Q: What does HSE06 hybrid DFT give for interstitial F next to interstitial F in 4H-SiC (P63mc) (4H polytype, charge -1, spin 1/2, about Cs symmetry, nucleus: C with 3 Si at 1.81 to 1.86 Å, with the most spin) (remark: this charge is never the stable one)?
A: The isotropic ¹³C hyperfine coupling constant is 83.4 MHz, the axial component b of the carbon-13 hyperfine tensor (A∥ = a + 2b) is 69.5 MHz, the ∫(ρ↑ − ρ↓) dV over the atom's Voronoi cell is 0.711 electrons, the l = 0 projected spin population in the atom's PAW sphere is 0.025 electrons and the N_p↑ − N_p↓ in the atom's PAW sphere is 0.389 electrons.

Task: estimate the HSE06 hybrid DFT result for the boron-carbon pair (BSi–CO) in α-quartz SiO₂ (charge 0, spin 1/2, about C1 symmetry, nucleus: C with 1 O at 1.38 Å, 1 B at 1.55 Å and 1 Si at 1.85 Å, part of the defect and with the most spin).
Answer: isotropic ¹³C hyperfine coupling constant 77.8 MHz, axial component b of the carbon-13 hyperfine tensor (A∥ = a + 2b) 72.8 MHz, ∫(ρ↑ − ρ↓) dV over the atom's Voronoi cell 0.738 electrons, l = 0 projected spin population in the atom's PAW sphere 0.024 electrons and N_p↑ − N_p↓ in the atom's PAW sphere 0.383 electrons

Task: estimate the HSE06 hybrid DFT result for substitutional copper (CuC) in cubic C (Fd3̄m) (charge -2, spin 1/2, about Cs symmetry, nucleus: C with 4 C at 1.52 to 1.55 Å, 3.88 Å from the atom with the most spin).
Answer: isotropic ¹³C hyperfine coupling constant 8.44 MHz, axial component b of the carbon-13 hyperfine tensor (A∥ = a + 2b) 0.98 MHz, ∫(ρ↑ − ρ↓) dV over the atom's Voronoi cell 0.007 electrons, l = 0 projected spin population in the atom's PAW sphere 0.001 electrons and N_p↑ − N_p↓ in the atom's PAW sphere 0.004 electrons

Task: estimate the DD-PBE0 on HSE06 geometries result for the carbon-vacancy pair (CO–VO) in monoclinic HfO₂ (P2₁/c) (charge +1, spin 1/2, on the O site with 4 Hf at a mean 2.20 Å and the O site with 3 Hf at a mean 2.08 Å, about C1 symmetry, nucleus: C with 4 Hf at 2.12 to 2.37 Å, part of the defect and with the most spin) (remark: this charge is never the stable one).
Answer: isotropic ¹³C hyperfine coupling constant 28.2 MHz, axial component b of the carbon-13 hyperfine tensor (A∥ = a + 2b) 58.1 MHz and ∫(ρ↑ − ρ↓) dV over the atom's Voronoi cell 0.685 electrons